Simulation summary

crystal  space group  method  E_form [eV atom⁻¹]  expt.
Nb₅Pd₄P₄  I4/m, No. 87  DFT (PBEsol)  -0.85  -
KAg₄F₅  I4/m, No. 87  r2SCAN+rVV10  -1.49  -
NiPt₄  I4/m, No. 87  r2SCAN meta-GGA  -0.05  -
2H-ZnSe  -  r2SCAN meta-GGA  -0.85  ZnSe (F-43m): formation enthalpy -163 kJ/mol